* FeO (I-4m2, no. 119): PBE+U net magnetic moment μ 0.0 μB per atom
* YAlN2 (P-6m2, no. 187): LDA minimum optical phonon frequency ω_min at the Γ point (imaginary modes negative) -352.6 cm-1
* CaCdCl4 (C2/m, no. 12): PBE+D3(BJ) minimum optical phonon frequency ω_min at the Γ point (imaginary modes negative) 54.70 cm-1
* AgCuAl3 (P2/m, no. 10), [100] axis strained uniaxially by -0.5%: LDA calculated band gap Eg 0.0 eV
* tetragonal BaTiO3 (P4mm, no. 99), biaxial ε∥ = +1.5%, (100) plane: rigid-ion Morse (force field) (remark: doubtful) total energy per atom referenced to zero strain 3.573 meV per atom, mean in-plane normal stress in the tension-positive convention 2.908 GPa
* Ba3CoO4F (I4/mcm, no. 140): PBE+U unit cell dimension a 7.256 Å, unit cell dimension c 11.86 Å
* Rb3Cl2I (P-6m2, no. 187): GW (G0W0@PBE) calculated band gap Eg 5.7 eV
* PbSc2B2S7 (R32, no. 155): PBE orientationally averaged effective hole mass (harmonic average) 1.415 m_e
* ordered SnS1.5Te0.5 (C2, no. 5): GW (G0W0@PBE) calculated band gap Eg 2.5 eV
* MgCoTi2O6 (R3, no. 146), [1-100] axis strained uniaxially by +1.2%: PBE net magnetic moment μ 0.3 μB per atom
* TaHfC2 (C2/m): r2SCAN (remark: doubtful: it includes the strain energy of another functional's geometry) enthalpy of formation -1.0 eV per atom
* alpha-CaF2, in the CdF2 lattice: GW (G0W0@LDA) calculated minimum vertical band gap 11.11 eV [experiment: unstrained CaF2 (fluorite, Fm-3m): smallest direct gap 11.7 eV (single crystal, Γ15-Γ1 interband transition, above exciton peak, reflection spectra)]
* Al5P2As3 (R3m): GFN1-xTB (tight binding) (remark: without LO-TO splitting) top zone-centre optical mode 428 cm-1
* LiSe2O2Cl (Imm2, no. 44): PBEsol+D3(BJ) effective mass of electrons 1.42 m_e
* ordered Mg0.25Cd0.25Zn0.5O (P3m1, no. 156), P3m1 ordering, 40% unlike pairs: MACE-MPA-0 (machine-learned potential) energy relative to the P3m1 ordering with 20% unlike pairs -3.667 meV per atom
* HfCrN (Cmmm): LDA net magnetic moment μ 0.0 μB per atom